L12 PtNi3 (Pm-3m), -1.5% uniaxial strain along [110]
functional: optPBE-vdW
theoretical bandgap: 0.00 eV